rev-vdW-DF2 gives NbF5 adsorbed on Si-terminated NbSi2(10-12) precovered with 3.3 N(CH3)2 per nm² (1.53 nm² cell) (remark: the surface itself rearranges; an adsorbed state may be short-lived; the search may have missed a lower arrangement of the layer) a d_min(Nb–Si), adsorbate Nb to surface Si of 2.69 Å, a shortest Nb(adsorbate)–Nb(surface) bond length of 2.94 Å, a d_min(F–Si), adsorbate F to surface Si of 1.75 Å, a d_min(F–Nb), adsorbate F to surface Nb of 2.28 Å and a longest Nb-F bond length in the adsorbate of 2.31 Å.